DFT results

Calculations on an ordered monolayer of the alkyne C20H38 (R-C≡CH → RCC* + ½ H2, R = octadecyl) on bare Cu(100) surface (Γ = 4.51 molecules nm⁻², 2/cell) with rev-vdW-DF2 (remark: this kind of calculation missed its lab check) yield a z_max(molecules) − z_max(uncoated surface), excluding H atoms of 19.8 Å.